Calculated properties

monoclinic Sr2RhSe3F in C2/m, No. 12; DFT (r2SCAN); density 5.37 g/cm³; energy above competing phases 192 meV/atom; cohesive energy 4.42 eV/atom
cubic barium aluminum niobate in Fm-3m, No. 225; DFT (r2SCAN); density 6.42 g/cm³; cohesive energy 6.34 eV/atom
monoclinic Mn2Sc2S5 in P2/c, No. 13; r²SCAN+rVV10; density 3.14 g/cm³; energy above competing phases 118 meV/atom; cohesive energy 5.03 eV/atom
tetragonal strontium disulfide in I4/mcm, No. 140; DFT (r2SCAN); density 3.50 g/cm³; cohesive energy 4.19 eV/atom
monoclinic Zn3InN3 in P2, No. 3; DFT (r2SCAN); density 6.51 g/cm³; energy above competing phases 98 meV/atom; cohesive energy 2.98 eV/atom; states at Fermi level 0.00 per eV per atom
rhombohedral Ge2Si2Te3 in R-3m, No. 166; optB86b-vdW; density 5.18 g/cm³; energy above competing phases 109 meV/atom; states at Fermi level 0.06 per eV per atom
TiRuO4 in Pmn21; r²SCAN+U; density 5.59 g/cm³; energy above competing phases 36 meV/atom
Cr7Ge in P4/nmm; DFT (r2SCAN); density 6.93 g/cm³; energy above competing phases 18 meV/atom; cohesive energy 3.52 eV/atom; states at Fermi level 0.31 per eV per atom
monoclinic Bi2NiS5 in P2/m, No. 10; r²SCAN+rVV10; density 5.96 g/cm³; energy above competing phases 111 meV/atom; cohesive energy 3.52 eV/atom; states at Fermi level 0.09 per eV per atom
monoclinic Mo4RhB4 in C2/m, No. 12; DFT (r2SCAN); density 9.10 g/cm³; energy above competing phases 32 meV/atom; cohesive energy 6.32 eV/atom; states at Fermi level 0.49 per eV per atom
monoclinic CuCdSi3As5 in P2_1, No. 4; r²SCAN+rVV10; density 4.87 g/cm³; energy above competing phases 16 meV/atom; cohesive energy 3.64 eV/atom
cubic Ti4Fe3CoSb4 in P-43m, No. 215; DFT (r2SCAN); density 7.12 g/cm³; energy above competing phases 31 meV/atom; cohesive energy 4.39 eV/atom; states at Fermi level 0.52 per eV per atom